Simulation summary

[PBEsol on r2SCAN geometries] amorphous HfO2 film with TiN(001) top and bottom electrodes and 5.2 × 10¹⁴ cm⁻² of extra oxygen, Ti on Hf's site (2.6 Å into the amorphous HfO2 from the electrode's outer plane; nearest its centre are Ti at 0.0 Å, O at 1.8 Å and O at 2.0 Å) in a stack (remark: atoms' shifts narrowly missed their lab check; one small model of the interface; the stack has a lower, rebuilt form): defect-induced O 1s BE shift in the initial-state approximation (one atom, 2.9 Å from the defect center) = -0.14 eV, defect-induced O 1s BE shift in the initial-state approximation (one atom, 3.0 Å from the defect center) = -0.02 eV, defect-induced Hf 4f core-level binding energy shift (initial-state approximation, single atom at 3.2 Å from the defect centre, lower-valued of 2 groups there) = 0.06 eV, defect-induced initial-state Hf 4f binding-energy shift for one atom 3.2 Å from the defect center (higher-valued of 2 site types at that distance) = 0.23 eV, defect-induced Ti 2p BE shift in the initial-state approximation (one atom, 3.2 Å from the defect center) = -0.01 eV, defect-induced Ti 2p BE shift in the initial-state approximation (one atom, 3.3 Å from the defect center) = 0.01 eV